Simulation summary

| Formula | Space group | Case | Theory | Remark | Result |
|---|---|---|---|---|---|
| 2×1-reconstructed Ge(100) slab with both atoms of every dimer singly H-terminated | - | Si atom (in Cl3Si; bonded to 3 Cl, and to Ge of the surface) of the adsorbed product of the step Ge-H* + SiCl4 → Ge-SiCl3* + HCl, coverage 0.78 per nm² | r2SCAN on r2SCAN+rVV10 geometries | the product may have lower forms | Si Bader charge (ground state) 2.15 e; Bader atomic charge q(Si) in the core-hole final state, hole charge counted 1.52 e; Bader electron gain ΔN of the adsorbate in response to core ionization (overestimates the transferred charge) 0.65 |
| the reaction H2* + O* → OH* + H* on Si-terminated Mo5Si3(110) | - | - | rev-vdW-DF2 | DFT didn't follow the whole path | breaking H–H bond length in the transition state 1.13 Å; H–O distance in the transition state, forming bond 1.17 Å; abs(ν_imag) at the TS, rigid slab 992 1/cm; Bader charge on the adsorbate in the transition state (net) -1.22 e; zero-point energy correction to the forward activation energy 0.05 eV |
| InGaAs2 | - | indium recoil atom, CuAu-ordered zinc blende structure, bonded to 4 As, 144-atom cell at 0 K, kicked along [1 0.68 -0.52], 62° from pointing at a bonded neighbour, on a line that passes 1.3 Å from the As atom 4.7 Å ahead, one trajectory after a recoil of 10.9 eV | r2SCAN molecular dynamics | - | elapsed time t at peak PE 221.4 fs; displacement of the primary knock-on atom from its lattice site at maximum potential energy 4.07 Å; shortest As-As interatomic distance in the supercell during the trajectory 3.15 Å; minimum As–Ga distance reached in the cell 2.23 Å; minimum As–In distance reached in the cell 2.33 Å; shortest Ga-Ga interatomic distance in the supercell during the trajectory 3.42 Å |
| RuTi | Pm-3m | Si dopant on a Ru site | optB86b-vdW on r2SCAN geometries | not checked against measurements | heat of solution of silicon (references: bulk Si and bulk Ru) 0.87 eV |
| amorphous Al2O3 on amorphous InGa3Zn2O8 | - | added S atom (bonded to 2 Al at 2.26 to 2.28 Å, 1 Ga at 2.47 Å and 1 In at 2.87 Å; 0.6 Å into the amorphous Al2O3 from the interface) at an O vacancy with added S (charge 0; 0.6 Å into the amorphous Al2O3 from the interface) in a stack | HSE06 hybrid DFT | one small model of the interface; includes a wider rearrangement of the stack | ground-state intrinsic atomic orbital (IAO) charge on the sulfur atom -0.35 e |
| a-In–Ga–Zn–O with cation ratio In:Ga:Zn = 10:1:1 | - | O atom (of those within 4 Å) whose 1s level changes most at interstitial H (charge -1) | LAK on r2SCAN geometries | such values missed their lab check; a learned potential made the glass; some sites aren't minima in HSE06; some sites include a lasting rearrangement of the glass; most sites probably have a lower form | mean absolute ¹⁷O NQCC (C_Q) of 28 oxygen sites 3.17 MHz; smallest absolute ¹⁷O NQCC (C_Q) of 28 oxygen sites 0.89 MHz; largest absolute ¹⁷O NQCC (C_Q) of 28 oxygen sites 5.15 MHz; ¹⁷O NQCC (C_Q) magnitude scatter (1σ, N = 28 sites) 1.26 MHz; average absolute quadrupolar coupling constant C_Q of O-17, 10 sites bonded to 3 In 3.95 MHz; mean abs(C_Q) of ¹⁷O bonded to 3 In and 1 Ga (6 sites) 2.65 MHz |
| SiC | P63mc | Cl on C's site at the threading edge (a-type) dislocation, 4H polytype, Burgers vector 1/3⟨11-20⟩, line along [0001], glide plane (1-100), lowest core structure found, one defect per 10.1 Å of line | HSE06 on r2SCAN geometries | not checked against measurements | Fermi level above the bulk VBM at which the defect in the bulk changes between charge states 0 and -1 2.80 eV |
| corundum (Al2O3) | - | Ga–H complex (Ga_Al–H_i), net spin 0 μB at charge +1 and 1 μB at charge 0, in a metastable form at charge 0 | r2SCAN meta-GGA | one charge is never the lowest (negative U) | generalised configuration coordinate offset ΔQ between the +1 and 0 charge states 2.35 amu^½ Å; maximum atomic displacement between charge states +1 and 0 0.52 Å |
| a Ga vacancy near the interface of pseudomorphic Al0.25Ga0.75N on GaN(0001) | - | 3.6 Å into the GaN from interface 1, the Ga face, (0001), of GaN against Al0.25Ga0.75N, at a site bonded to 4 N | r2SCAN meta-GGA | one site in one model; a metastable level in HSE06; the defect moves or rebonds away from this site; the same calculation in HSE06 missed its lab check | (+3/+2) charge transition level above the VBM of GaN 0.38 eV |
| Si3H8* → SiH3SiHSiH3* + H* on Co/Si-terminated CoSi(100) with 1.9 (Cp) per nm² already adsorbed | - | 1.56 nm² cell | optB88-vdW//rev-vdW-DF2 | not checked against measurements; an adsorbate has partly split; an adsorbed state may be short-lived; it may split as it lands | reaction energy for separately adsorbed reactants and products -0.43 eV |
| anatase TiO2 | I4_1/amd | Cu dopant on a Ti site, net spin 3 μB at charge 0 and 2 μB at charge -1 | HISS | the same atoms are lower as another defect; a real capture probably passes through an excited state; such barriers missed their lab check, and real ones can be far lower | Eb (Marcus), electron capture, q = 0 0.68 eV |
| a-In–Ga–Zn–O with cation ratio In:Ga:Zn = 3:1:2 | - | In atom (bonded to 5 O; 3.95 Å from the defect) at interstitial H (charge -1; as a hydroxyl; nearest metals Ga at 2.4 Å, Ga at 2.5 Å, In at 2.6 Å, In at 2.7 Å and Zn at 3.2 Å) | r2SCAN meta-GGA | such values missed their lab check, which had only other elements; a learned potential made the glass; it may ionize in a larger cell; metals trap two of the electrons, and in HSE06 such forms are almost never as stable as charge +1 | indium-115 quadrupolar coupling C_Q -84 MHz; EFG asymmetry parameter η 0.65 |